First-principles data

Compound; Symmetry; Functional; Result
SrCa3Mn4O12; #6; r2SCAN+U; magnetic moment 0.00 μB/atom
Mg6PdBi3; #11; r2SCAN+rVV10; volume 25.7 Å³/atom